Computed values

Q: What does hybrid DFT (HSE06) give for Ga5NP3As(11-20) surface [R3m] (thickness t = 7.5 Å)?
A: The electron affinity χ is 3.79 eV.

Q: What does vdW-DF3-opt1 give for TiNb2(001) surface [Cmcm] (thickness t = 11.9 Å) (remark: doubtful: it includes the strain energy of another functional's geometry)?
A: The surface formation energy is 2.13 J m⁻².

Q: What does hybrid DFT (HSE06) give for a (110)-oriented slab of TiNiGe (thickness ≈ 8 Å, indices referred to the ordered cell)?
A: The valence band maximum below the vacuum level is 4.26 eV.

Q: What does DFT-PBEsol give for a neutral Al-on-In antisite (site 1 of 2) in In3AlAs4 [R-3m] (32-atom cell)?
A: The DOS near EF (about ±0.4 eV) is 0.461 states/eV per atom.

Q: What does hybrid DFT (HSE06) give for PtTe [R-3m]?
A: The DOS near EF (about ±0.4 eV) is 0.376 states/eV per atom.

Task: estimate the hybrid DFT (HSE06) result for Sc2IrAl(110) surface [P4/mmm] (thickness t = 11.6 Å) (remark: doubtful: it includes the strain energy of another functional's geometry).
Answer: surface formation energy 1.54 J m⁻²

Q: What does optB88-vdW give for the neutral point defect W_i in HfW2C2 [R-3m] (calculated in a cell of 35 atoms)?
A: The DOS near EF (about ±0.4 eV) is 0.434 states/eV per atom.

Task: estimate the DFT (LDA) result for tetragonal hafnium dioxide(101) surface (thickness t = 8.8 Å).
Answer: electron affinity χ 2.99 eV
Experimentally, HfO2 (phase not stated) has an electron affinity of 2.7 eV.

Task: estimate the DFT (r2SCAN) result for a (11-20)-oriented slab of CuIrS2 (thickness ≈ 14 Å, indices referred to the ordered cell, Ti substituted for the outermost Ir).
Answer: DOS near EF (about ±0.2 eV) 0.354 states/eV per atom

Q: What does MS1 give for the neutral point defect Sc_Mg in MgScNi4 [F-43m] (24-atom supercell, referenced to the pure elements) (remark: doubtful: it includes the strain energy of another functional's geometry)?
A: The defect formation energy is -0.56 eV.

Task: estimate the DFT (LDA) result for the (110) surface plane of Zn2SnO4 (dizinc stannate) [Cmmm] (thickness t = 14.4 Å).
Answer: surface formation energy 0.76 J m⁻²

Q: What does WC give for Ge substituting for Sn in AgGaSn2 [P4/mmm] (5% Ge) (remark: doubtful)?
A: The DOS near EF (about ±0.4 eV) is 0.359 states/eV per atom.

Q: What does DFT (r2SCAN) give for NiAl5(110) surface [P4/mmm] (thickness t = 3.9 Å) (remark: doubtful)?
A: The DOS near EF (about ±0.2 eV) is 0.398 states/eV per atom.

Q: What does DFT-PBEsol give for a neutral K vacancy (16-fold site) in KGa3 [F222] (24-atom cell)?
A: The average outward breathing displacement of the defect's nearest neighbours is -0.072 Å and the maximum host-atom displacement is 0.316 Å.

Task: estimate the DFT (r2SCAN) result for LaAgSeSO8 [P3m1].
Answer: electron band mass 0.63 m_0

Task: estimate the hybrid DFT (HSE06) result for CdHg5Se2Te4 [Cm].
Answer: theoretical energy separation between the highest filled and lowest empty states 0.000 eV

Task: estimate the hybrid DFT (HSE06) result for the neutral point defect Ag_Al (site 3 of 4) in AgAl7 [P4/mmm] (Al-rich case, periodic cell with 32 atoms) (remark: doubtful: it includes the strain energy of another functional's geometry).
Answer: defect formation energy 0.03 eV

Q: What does GW (G0W0 from r²SCAN) give for rock-salt PbSe [Fm-3m]?
A: The theoretical widest band gap in the vicinity of the Fermi level is 0.729 eV and the theoretical energy separation between the highest filled and lowest empty states is 0.729 eV.
Experiment gives it a band gap of 0.27 eV (halite).

Q: What does HISS give for the (110) surface of MgTaIrZn [F-43m] (17.7 Å film)?
A: The work function Φ is 4.42 eV.

Task: estimate the DFT-PBEsol result for MgGa3(111) surface [Pm-3m] (thickness t = 7.2 Å).
Answer: work function Φ 4.03 eV

Q: What does hybrid DFT (HSE06) give for the neutral point defect v_O (3-fold site) in BaO8Cl2 [Fddd] (calculated in a cell of 44 atoms)?
A: The average outward breathing displacement of the defect's nearest neighbours is 0.024 Å and the maximum host-atom displacement is 0.348 Å.

Task: estimate the mBEEF result for CeOsSi3(100) surface [I4mm] (thickness t = 6.2 Å) (remark: doubtful: it includes the strain energy of another functional's geometry).
Answer: surface formation energy 1.54 J m⁻²

Q: What does rMS-RPBEl give for the (100) surface of GeSiC2 [Ama2] (7.9 Å film) (remark: doubtful: it includes the strain energy of another functional's geometry)?
A: The surface formation energy is 0.13 J m⁻².

Task: estimate the optPBE-vdW result for VAu5 [P2/m].
Answer: total magnetic moment per atom 0.48 μ_B/atom